Simulation summary

interstitial La in amorphous Ta<sub>3</sub>N<sub>5</sub>, charge q = +3, average of all cells by r²SCAN (remark: a learned potential made the glass) => q<sub>Bader</sub>(La) at the starting point of migration 2.05 e, total spin magnetic moment at the initial NEB endpoint 0.0 μ_B, La nearest-neighbor distance before migration 2.39 Å, E<sub>strain</sub>(IS) of the amorphous host, migration 1.76 eV
bare Rh(111) surface, Mo atom (bonded to O and 4 Cl, and to Rh of the surface) of intact adsorbed MoOCl4, coverage 1.01 × 10¹⁴ cm⁻² by r2SCAN ΔSCF on r2SCAN+rVV10 geometries (remark: its lab check passed, but had no case like this; its calibration, in a metal, may not carry over; at best metastable, as a reacted form is lower; less sure for a transition metal in a compound) => E<sub>B</sub>(Mo 3d5/2) (E<sub>F</sub> = 0, calibrated to one experimental line) 229.12 eV
Si–O bond cleavage by H2O in the zirconium silicate cluster SiF<sub>3</sub>-OZr(OH)<sub>3</sub> in aqueous solution, extra explicit H2O: 3, medium: pure water, mechanism: associative by PBE0-D3(BJ)/SMD//B3LYP-D4 (remark: this method missed its lab check; includes the metal's uptake of water; the metal may hold too few waters; forms with a further bridge, which can be much lower, were left out) => free energy of the pre-reaction complex with respect to the isolated reactants at 25 °C -27.8 kJ/mol, G(TS1) − G(separated reactants) for Si–O bond formation with H transfer at 25 °C -5.0 kJ/mol, Gibbs free energy at 25 °C of adduct intermediate Int1 referenced to the infinitely separated reactants -34.0 kJ/mol, Gibbs free energy change from the isolated reactants to the second transition state (involving 2 H transfers) at 25 °C 9.4 kJ/mol, Gibbs energy ΔG of the 2nd intermediate (addition complex) relative to the infinitely separated reactants at 25 °C -19.5 kJ/mol, free energy of the Si–O bond-forming transition state TS3 relative to the isolated reactants at 25 °C 9.5 kJ/mol
alpha-aluminum oxide (space group R-3c), Mg–Zr defect pair (Mg<sub>Al</sub>–Zr<sub>Al</sub>), charge -1, spin 1/2, about C1 symmetry, nucleus: Zr with 6 O at 1.97 to 2.21 Å, part of the defect and with the most spin by PBEsol on HSE06 geometries (remark: not checked against measurements) => C<sub>Q</sub>(⁹¹Zr) -43.9 MHz
AlN (aluminum nitride), Al-site Li, M<sub>tot</sub> = 2 μ_B at q = 0, M<sub>tot</sub> = 1 μ_B at q = -1 by HSE => generalized coordinate change ΔQ, charge states 0/-1 1.22 amu^½ Å, ΔR<sub>max</sub> between charge states 0 and -1 0.14 Å
a-InZnO (In:Zn = 5:1), O atom (bonded to 3 In and 1 Zn; 2.85 Å from the defect) at an O vacancy holding two H (charge 0; as two H on metals; the missing O was bonded to 2 In and 1 Zn; nearest metals Zn at 1.9 Å, In at 2.2 Å, In at 2.4 Å, Zn at 3.2 Å and In at 3.4 Å) by r²SCAN (remark: such values missed their lab check; a learned potential made the glass; the structure isn't a minimum in HSE06) => NQCC C_Q for ¹⁷O 1.45 MHz, EFG asymmetry parameter η 0.83
clean copper (100) surface, ordered monolayer of the alcohol C18H38O (R-OH → RO* + ½ H2, R = octadecyl), surface density 4.51 molecules per nm², 2 in each cell by rev-vdW-DF2 => gauche defect count of the molecular tails 0 per cell, average number of bonds formed with the substrate 4 per molecule, mean bond length between adsorbate O and surface Cu 2.19 Å
clean anatase TiO<sub>2</sub>(101), reaction SiCl4 → SiCl3* + Cl* (dissociative adsorption), simulation cell of area 1.16 nm² by r2SCAN+rVV10 (remark: charges from the smooth valence density) => effective Bader charge at the TS geometry of the Ti atom taking part in the reaction 2.29 e, effective Bader charge at the TS geometry of the O atom taking part in the reaction -1.13 e, effective Bader charge at the TS geometry of the Si atom taking part in the reaction 2.89 e, effective Bader charge at the TS geometry of the Cl atom taking part in the reaction -0.71 e
a-HfO<sub>2</sub>/a-InGaZnO<sub>4</sub> stack, O atom (bonded to 2 Ga at 1.88 to 2.06 Å, 1 In at 2.22 Å and 1 Zn at 2.29 Å; 4.7 Å from the defect's centre; 1.6 Å into the amorphous InGaZnO4 from the interface) at a Ga vacancy with added 2 H (charge -1; 4.0 Å into the amorphous InGaZnO4 from the interface) in a stack by r2SCAN ΔSCF on HSE06 geometries (remark: atoms' shifts narrowly missed their lab check; one small model of the interface; includes a wider rearrangement of the stack; the passivant doesn't stay bonded at the defect) => O 1s core-electron binding energy shift (ΔCEBE), zeroed at the interior average of the amorphous InGaZnO<sub>4</sub> film without the defect -0.06 eV
Ge–Ge scission by F⁻ in aqueous media (germanium modeled as the Ge(GeH<sub>3</sub>)(OH)<sub>2</sub>–GeH<sub>3</sub> cluster), plus 6 explicit H2O, etchant conc. 1 M, proceeding associatively by LC-ωPBE-D3(BJ)/SMD//B3LYP-D4 (remark: this method missed its lab check) => relative free energy of the product complex (PC) at 25 °C, with the sum of the isolated reactants set to zero 38.5 kJ/mol
the second transition state in the aqueous cleavage of the Si-N bond of Si(NH2)2(OH)-NHSiH3 (a cluster model of silicon nitride) by H3PO4, 3 further explicit waters, etchant at 1 mol/L, associative path; at this point: 2 H transfers by B3LYP-D4/C-PCM => silicon–nitrogen separation along the bond to the leaving group 1.727 Å, imaginary frequency magnitude 673 cm-1
Mo(110)-(2×1)-O surface (0.5 ML, threefold hollow sites), reaction InMe3 → InMe2* + Me* (dissociative adsorption), surface supercell of 1.12 nm² by RPBE//r2SCAN+rVV10 (remark: not checked against measurements) => reactant adsorption energy (negative if bound) 0.37 eV, reaction energy ΔE, separated reactants → product -0.17 eV, reaction energy for the lowest-energy site found, from separated reactants to product -0.34 eV
dangling bond on a Ga atom bonded to three N, with Br added, near the interface of SiO<sub>2</sub> on the polar orientations of GaN, at a depth of 0.7 Å in GaN, measured from interface 1 between its Ga face (0001) and SiO<sub>2</sub> by HSE (remark: one site in one model; the passivant doesn't stay bonded at the defect; the defect moves or rebonds away from this site) => total spin moment in charge state -1 1 μ_B, distance from the Br atom to its nearest bonded neighbor, Ga, in the -1 charge state 2.397 Å, Q(Br) from IAO analysis, charge state -1 -0.04 e, maximum Hirshfeld spin moment on a single atom (Ga), charge state -1 0.51 μ_B
amorphous In-Zn oxide (In:Zn = 2:1), O atom (neighbours Zn at 1.97 Å (which has 4 O), In at 2.09 Å (3 O), In at 2.31 Å (6 O), In at 2.40 Å (5 O); 3.37 Å from the defect) at an O vacancy with one H 2.7 Å away (charge 0; as H on metal; the missing O was bonded to 3 In; the metals nearest to the vacant site are In at 1.7 Å, Zn at 2.4 Å, In at 2.5 Å, Zn at 2.5 Å and Zn at 3.2 Å) by LAK on r2SCAN geometries (remark: a learned potential made the glass; the structure isn't a minimum in HSE06; it may ionize in a larger cell; this form is never the stable one in HSE06) => s-like net spin within the atom's PAW radius 0.003 electrons, p component of the local spin magnetization in the PAW sphere 0.066 electrons
bixbyite scandia, Sc-site Zr, on Sc bonded to 6 O at 2.12 Å on average, magnetization 1 μB per cell at charge 0 and 0 μB per cell at charge -1 by HISS (remark: one charge is never the lowest (negative U); such barriers missed their lab check, and real ones can be far lower) => classical thermal barrier for electron capture from the 1D configuration-coordinate model, starting charge state 0 0.03 eV, activation barrier for capture of an electron at charge 0, Marcus model 0.03 eV
Ni in place of Al at the Σ = 3 (112) symmetric tilt grain boundary (tilt axis [1-10]) in L1_2 Al<sub>3</sub>Sc, replacing the most tightly squeezed aluminum atom, one solute atom for every 1.64 nm² by r²SCAN (remark: not checked against measurements) => impurity segregation energy with respect to a substitutional lattice site in bulk Al<sub>3</sub>Sc (negative if bound) -0.21 eV